Calculated properties

TaRh2, (001) film, about 12 Å thick, with Ni for the outermost Rh by GGA-PBEsol => average nearest-neighbour interatomic distance 2.531 angstrom, thickness d from the bottommost to the topmost atom 10.55 angstrom, nearest-neighbor distance between a substituted site and the rest of the film 2.391 angstrom
UCoAs2 (P4/nmm), (100) surface, 7.8 Å film by GGA-PBEsol => average nearest-neighbour interatomic distance 2.527 angstrom, slab thickness d between the centres of the outermost atoms 6.110 angstrom, shortest nearest-neighbor distance 2.307 angstrom
TlTaF6 (Fm-3m), (110) surface, 10.0 Å film by HSE => average nearest-neighbour interatomic distance 2.011 angstrom, slab thickness d between the centres of the outermost atoms 9.220 angstrom, shortest nearest-neighbor distance 1.873 angstrom
(101̄1)-oriented TiMo₄ surface (R3̄m), 11.0-Å-thick slab by r²SCAN => average nearest-neighbour interatomic distance 2.577 angstrom, slab thickness d between the centres of the outermost atoms 10.04 angstrom, shortest nearest-neighbor distance 2.479 angstrom
CsTiO6I (P312), (11-20) surface, 10.4 Å film by HSE => average nearest-neighbour interatomic distance 1.958 angstrom, slab thickness d between the centres of the outermost atoms 10.30 angstrom, shortest nearest-neighbor distance 1.625 angstrom
(1 1 0)-oriented Ba₂Ir₃O₈ surface (C2/m), 16.7-Å-thick slab by r²SCAN => average nearest-neighbour interatomic distance 2.064 angstrom, slab thickness d between the centres of the outermost atoms 15.55 angstrom, shortest nearest-neighbor distance 1.803 angstrom
Au2AgZn (R-3m), (11-20) surface, 13.1 Å film by r²SCAN => average nearest-neighbour interatomic distance 2.695 angstrom, slab thickness d between the centres of the outermost atoms 11.70 angstrom, shortest nearest-neighbor distance 2.614 angstrom
(101̄1)-oriented YMn₆Ge₆ surface (P6/mmm), 11.6-Å-thick slab by r²SCAN => average nearest-neighbour interatomic distance 2.553 angstrom, slab thickness d between the centres of the outermost atoms 10.97 angstrom, shortest nearest-neighbor distance 2.506 angstrom
silicon carbide (SiC) (Cm), (0 1 0) facet, 5.9-Å-thick slab by GGA-PBEsol => average nearest-neighbour interatomic distance 1.695 angstrom, slab thickness d between the centres of the outermost atoms 6.085 angstrom, shortest nearest-neighbor distance 1.388 angstrom
(112̄0)-oriented BaPdNiGa surface (R3m), 4.3-Å-thick slab by r²SCAN => average nearest-neighbour interatomic distance 2.555 angstrom, slab thickness d between the centres of the outermost atoms 2.613 angstrom, shortest nearest-neighbor distance 2.369 angstrom
bismuth trisulfide (Bi₂S₃) (R3̄c), (0001) facet, 6.2-Å-thick slab by HSE => average nearest-neighbour interatomic distance 2.625 angstrom, slab thickness d between the centres of the outermost atoms 4.726 angstrom, shortest nearest-neighbor distance 2.570 angstrom
Sr2BiI, (11-20) film, about 10 Å thick (on the ordered crystal's own axes), with Sb for the outermost Bi by GGA-PBEsol => average nearest-neighbour interatomic distance 3.225 angstrom, thickness d from the bottommost to the topmost atom 7.562 angstrom, nearest-neighbor distance between a substituted site and the rest of the film 3.167 angstrom
(112̄0)-oriented RhCo₂Ni surface (P3m1), 3.8-Å-thick slab by GGA-PBEsol => average nearest-neighbour interatomic distance 2.332 angstrom, slab thickness d between the centres of the outermost atoms 2.538 angstrom, shortest nearest-neighbor distance 2.238 angstrom
(1 1 0)-oriented AgCu₄ surface (I4/mmm), 7.5-Å-thick slab by r²SCAN => average nearest-neighbour interatomic distance 2.482 angstrom, slab thickness d between the centres of the outermost atoms 6.120 angstrom, shortest nearest-neighbor distance 2.416 angstrom
(101̄0)-oriented AgIn surface (P6/mmm), 8.2-Å-thick slab by r²SCAN => average nearest-neighbour interatomic distance 2.856 angstrom, slab thickness d between the centres of the outermost atoms 6.027 angstrom, shortest nearest-neighbor distance 2.832 angstrom
(1 1 0)-oriented RhInBi surface (F4̄3m), 11.4-Å-thick slab by r²SCAN => average nearest-neighbour interatomic distance 2.740 angstrom, slab thickness d between the centres of the outermost atoms 9.436 angstrom, shortest nearest-neighbor distance 2.644 angstrom
(101̄0)-oriented V₂Fe surface (P3̄m1), 14.0-Å-thick slab by r²SCAN => average nearest-neighbour interatomic distance 2.400 angstrom, slab thickness d between the centres of the outermost atoms 12.87 angstrom, shortest nearest-neighbor distance 2.196 angstrom
(101̄0)-oriented V₆Au surface (R3̄), 6.4-Å-thick slab by r²SCAN => average nearest-neighbour interatomic distance 2.421 angstrom, slab thickness d between the centres of the outermost atoms 5.341 angstrom, shortest nearest-neighbor distance 2.327 angstrom
PtNb2Te6 (C2/m), sheet, 1 layer by r2SCAN+rVV10 => average nearest-neighbour interatomic distance 2.713 angstrom, thickness d from the bottommost to the topmost atom 4.255 angstrom, cell length a 3.574 angstrom, b 20.10 angstrom
(0 1 0)-oriented Sr₂ScZrO₆ surface (P2₁/c), 8.7-Å-thick slab by r²SCAN => average nearest-neighbour interatomic distance 2.124 angstrom, slab thickness d between the centres of the outermost atoms 7.740 angstrom, shortest nearest-neighbor distance 1.961 angstrom
CaCu2GeSe4 (I-42m), (100) surface, 9.1 Å film by HSE => average nearest-neighbour interatomic distance 2.414 angstrom, slab thickness d between the centres of the outermost atoms 8.957 angstrom, shortest nearest-neighbor distance 2.327 angstrom
(0 0 1)-oriented SrIrIn₂ surface (Cmcm), 16.1-Å-thick slab by r²SCAN => average nearest-neighbour interatomic distance 2.820 angstrom, slab thickness d between the centres of the outermost atoms 15.03 angstrom, shortest nearest-neighbor distance 2.677 angstrom
BaScAgS2Se (Cmcm), (110) surface, 11.5 Å film by HSE => average nearest-neighbour interatomic distance 2.636 angstrom, slab thickness d between the centres of the outermost atoms 11.32 angstrom, shortest nearest-neighbor distance 2.456 angstrom
GaBNP (C2/m), nanosheet, layer number N = 1 by r2SCAN+D3(BJ) => average nearest-neighbour interatomic distance 1.650 angstrom, thickness d from the bottommost to the topmost atom 3.271 angstrom, cell length a 3.232 angstrom, b 5.624 angstrom
(112̄0)-oriented ZrGe₂O₆ surface (P3̄1m), 9.8-Å-thick slab by HSE => average nearest-neighbour interatomic distance 1.863 angstrom, slab thickness d between the centres of the outermost atoms 9.177 angstrom, shortest nearest-neighbor distance 1.784 angstrom
(1 1 0)-oriented MoFe₄ surface (I4/m), 4.5-Å-thick slab by GGA-PBEsol => average nearest-neighbour interatomic distance 2.403 angstrom, slab thickness d between the centres of the outermost atoms 3.535 angstrom, shortest nearest-neighbor distance 2.385 angstrom
(1 1 0)-oriented Au₂Ag₇Ga₂ surface (C2/m), 9.3-Å-thick slab by GGA-PBEsol => average nearest-neighbour interatomic distance 2.661 angstrom, slab thickness d between the centres of the outermost atoms 7.977 angstrom, shortest nearest-neighbor distance 2.613 angstrom
(112̄0)-oriented RbMgCrF₆ surface (P312), 10.5-Å-thick slab by HSE => average nearest-neighbour interatomic distance 1.978 angstrom, slab thickness d between the centres of the outermost atoms 10.05 angstrom, shortest nearest-neighbor distance 1.803 angstrom
(0 1 0)-oriented HfZr₄CN₄ surface (Imm2), 9.1-Å-thick slab by r²SCAN => average nearest-neighbour interatomic distance 2.192 angstrom, slab thickness d between the centres of the outermost atoms 7.051 angstrom, shortest nearest-neighbor distance 2.069 angstrom
MnNi2Zn (Fm-3m), (110) surface, 6.0 Å film by r²SCAN => average nearest-neighbour interatomic distance 2.440 angstrom, slab thickness d between the centres of the outermost atoms 4.175 angstrom, shortest nearest-neighbor distance 2.378 angstrom
(0 0 1)-oriented AgCuO₂ surface (P2₁/c), 12.0-Å-thick slab by GGA-PBEsol => average nearest-neighbour interatomic distance 1.904 angstrom, slab thickness d between the centres of the outermost atoms 10.86 angstrom, shortest nearest-neighbor distance 1.802 angstrom
(112̄0)-oriented PbSnSSe surface (R3m), 6.3-Å-thick slab by HSE => average nearest-neighbour interatomic distance 2.636 angstrom, slab thickness d between the centres of the outermost atoms 4.117 angstrom, shortest nearest-neighbor distance 2.396 angstrom